Calculated properties

HSE06 ΔSCF on r2SCAN geometries run on underdense amorphous InGaZnO4 of density 5.53 g/cm³, Ga atom (neighbours O at 1.76, 1.77 and 1.80 Å; nearest metal Ga at 2.94 Å; 2.39 Å from the defect) at an O vacancy (charge +2; the missing O was bonded to 1 In, 1 Ga and 2 Zn; nearest metals Ga at 2.4 Å, In at 2.5 Å, Zn at 2.5 Å, Zn at 2.8 Å and Ga at 3.2 Å) (remark: not checked against measurements; a learned potential made the glass; without the cell's charged background, about 0.2 eV higher per unit of positive charge) finished: E_B(Ga 2p) − ⟨E_B(Ga 2p, defect-free film)⟩ = 1.08 eV